DFT results

- VMoCl6 (R-3): HSE net magnetization 0.62 μ_B/atom
- Ba3Mg2Cu2Bi4 (P-3m1), +2% biaxial strain in the (0001) plane, other dimensions held: GGA-PBEsol strain energy 7.533 meV per atom, average in-plane normal stress (+ tensile, − compressive) 1.953 GPa